DFT results

Q: What does rev-vdW-DF2 give for the band of the C-C stretch of CH bonded to two C and Ru (mixed with the skeletal bend at CH bonded to two C and Ru; bend of CH bonded to two C and Ru; the lower in wavenumber of 2 such; one mode per cell) at the reacting site after the step Ru(chd)(CO)3 → Ru(chd)(CO)2* + CO (chd = 1,3-cyclohexadiene) on Q³ α-cristobalite SiO2(101) surface (4.9 SiOH nm⁻²) (lateral cell size 1.6 nm²) (remark: the product may have lower forms)?
A: The average length of the stretching bonds is 1.435 angstrom.